According to r²SCAN, germanium at the carbon position in Hf4CN3 [Pm-3m, #221] (on 1 of 4 sublattice sites) (remark: doubtful) has a substitution energy E_sub of 4.9 eV.
At the LDA level, bismuth at the tin position (site 2 of 2) in PbSn2O3 [P21/m, #11] (on 1 of 8 sublattice sites) (remark: doubtful: it includes the strain energy of another functional's geometry) shows a substitution energy E_sub of 1.3 eV.
At the GGA-PBEsol level, gallium at the cadmium position in CdPtF6 [R-3, #148] (on 1 of 4 sublattice sites) (remark: doubtful: it includes the strain energy of another functional's geometry) shows a substitution energy E_sub of -0.4 eV.
At the GGA-PBE level, silver at the cobalt position in CsCl-type SiCo [Pm-3m, #221] (on 1 of 16 sublattice sites) shows a substitution energy E_sub of 3.3 eV.
According to PET-OMat-S+D3(BJ) (machine-learned potential), tellurium at the chlorine position in Cs2AgYCl6 [I4/mmm, #139] (on 1 of 18 sublattice sites) has a substitution energy E_sub of 3.5 eV.
According to r²SCAN, aluminum at the zinc position (site 3 of 3) in MgZnO2 [C2, #5] (on 1 of 9 sublattice sites) (remark: doubtful: it includes the strain energy of another functional's geometry) has a substitution energy E_sub of -2.2 eV.
According to revPBE, P substituting for Si in Sn2Ge5Si [I-4] (1 in 4) (remark: doubtful: it includes the strain energy of another functional's geometry) has a substitution energy E_sub of 0.3 eV.
According to PET-MAD-S 1.6 (machine-learned potential), zirconium at the tantalum position (site 1 of 2) in Ta3Mo2C5 [C2/m, #12] (on 1 of 9 sublattice sites) has a substitution energy E_sub of -0.8 eV.
At the GGA-PBEsol level, molybdenum at the tantalum position (site 2 of 2) in CaZrTa2O8 [C2, #5] (on 1 of 4 sublattice sites) shows a substitution energy E_sub of 3.5 eV.
At the SevenNet-l3i5 (machine-learned potential) level, N substituting for O (5-fold site) in CaIrO3 [Cmcm] (1 in 18) shows a substitution energy E_sub of 2.9 eV.
At the vdW-DF-cx level, Zr substituting for Ti in TiSiC2 [P63mc] (1 in 8) (remark: doubtful: it includes the strain energy of another functional's geometry) shows a substitution energy E_sub of 0.5 eV.
According to LDA, indium at the zinc position in stannite copper zinc tin sulphide (on 1 of 4 sublattice sites) (remark: doubtful: it includes the strain energy of another functional's geometry) has a substitution energy E_sub of 1.1 eV.
According to rev-vdW-DF2, Sb substituting for Te (next to 3 W) in NbWSe3Te [Pm] (1 in 4) (remark: doubtful: it includes the strain energy of another functional's geometry) has a substitution energy E_sub of 1.4 eV.
According to LDA, fluorine at the oxygen position (next to 2 Ga) in InGaO3 [Cm, #8] (on 1 of 18 sublattice sites) (remark: doubtful: it includes the strain energy of another functional's geometry) has a substitution energy E_sub of 0.1 eV.
According to r²SCAN+D3(BJ)+SOC, hafnium at the zirconium position in Zr2TiN3 [P-3m1, #164] (on 1 of 8 sublattice sites) (remark: doubtful: it includes the strain energy of another functional's geometry) has a substitution energy E_sub of 0.0 eV.
At the GGA-PBE level, germanium at the silicon position (next to 1 Nb, 5 Si, 1 Ta and 3 Ti) in TaNbTiSi6 [P2, #3] (on 1 of 24 sublattice sites) shows a substitution energy E_sub of 0.4 eV.
At the SevenNet-0 (machine-learned potential) level, Cu substituting for Fe in FeCo3B2 [Fmm2] (1 in 6) shows a substitution energy E_sub of 0.7 eV.
At the r²SCAN+rVV10 level, phosphorus at the germanium position (site 6 of 6) in SnSi2Ge3 [Cm, #8] (on 1 of 18 sublattice sites) (remark: doubtful) shows a substitution energy E_sub of 0.5 eV.
At the r²SCAN level, As substituting for Te in ZnHgSTe [Pmm2] (1 in 8) shows a substitution energy E_sub of 0.9 eV.
At the r²SCAN+rVV10 level, iodine at the tellurium position (site 3 of 6) in BiSb3Te6 [P1, #1] (on 1 of 18 sublattice sites) (remark: doubtful: it includes the strain energy of another functional's geometry) shows a substitution energy E_sub of 0.0 eV.
At the PET-OMAD-S (machine-learned potential) level, Sb substituting for S in a sheet of TiSSe (1 in 12) shows a substitution energy E_sub of 2.3 eV.
At the MACE-MPA-0 (machine-learned potential) level, boron at the nitrogen position (next to 6 Zr) in HfZr3N4 [Pm-3m, #221] (on 1 of 16 sublattice sites) shows a substitution energy E_sub of 1.5 eV.
According to r²SCAN, Nb substituting for Ta in TiTaAl6 [Cmmm] (1 in 4) has a substitution energy E_sub of -0.4 eV.
According to LDA, gallium at the silicon position (site 2 of 9) in GeSi3 [Pm, #6] (on 1 of 18 sublattice sites) (remark: doubtful: it includes the strain energy of another functional's geometry) has a substitution energy E_sub of 0.6 eV.
According to SevenNet-l3i5 (machine-learned potential), silicon at the nitrogen position (site 1 of 3) in YSc4N5 [R-3m, #166] (on 1 of 15 sublattice sites) has a substitution energy E_sub of 5.1 eV.
At the GGA-PBE level, phosphorus at the germanium position in SiGe [Imm2, #44] (+1.2% biaxial strain in the (110) plane, 1/16 doping) (remark: doubtful: it includes the strain energy of another functional's geometry) shows a substitution energy E_sub of 0.5 eV.
According to LDA, As substituting for Se in Pb3S2Se [P-3m1] (1 in 4) (remark: doubtful) has a substitution energy E_sub of 1.4 eV.
According to GGA-PBE, zinc at the silver position in Li2AgP [P63/mmc, #194] (on 1 of 6 sublattice sites) (remark: doubtful: it includes the strain energy of another functional's geometry) has a substitution energy E_sub of 0.2 eV.
At the r²SCAN level, Zr substituting for Hf in HfTa2C3 [I4/mmm] (1 in 5) shows a substitution energy E_sub of 0.3 eV.
According to LDA, tungsten at the tantalum position (site 4 of 4) in Ta3S2 [Aem2, #39] (on 1 of 24 sublattice sites) (remark: doubtful: it includes the strain energy of another functional's geometry) has a substitution energy E_sub of 1.1 eV.
According to LDA, mercury at the cadmium position in zincblende cadmium(II) telluride [F-43m, #216] (on 1 of 16 sublattice sites) has a substitution energy E_sub of 0.5 eV.
According to PET-MAD-S 1.6 (machine-learned potential), Al substituting for Ga in D019 Ti3Ga [P63/mmc] (1 in 6) has a substitution energy E_sub of 0.2 eV.